First-principles data

A C atom (bonded to 3 H and N; one of 2 alike) of intact adsorbed 1,3-dimethylimidazol-2-ylidene on amorphous HfO$_2$ with a surface OH density of 6.7 nm⁻² (adsorption density 0.84 nm⁻²) was studied in PBEsol ΔSCF on r2SCAN+rVV10 geometries (remark: its lab check passed, but had no case like this; one small patch, and a learned potential made the glass), where its BE(C 1s) relative to E$_{vac}$ of the surface prior to adsorption (single-line experimental calibration) equals 290.87 eV.

A C atom (bonded to 3 H and C; one of 2 alike) of intact adsorbed iPrOH on hydroxylated monoclinic ZrO2(-111), with 4.5 bridging OH per nm² (coverage 0.75 per nm²) was studied in r2SCAN ΔSCF on r2SCAN+rVV10 geometries (remark: its lab check passed, but had no case like this; a bond of the surface opens), where its BE(C 1s) relative to E$_{vac}$ of the surface prior to adsorption (single-line experimental calibration) equals 289.84 eV.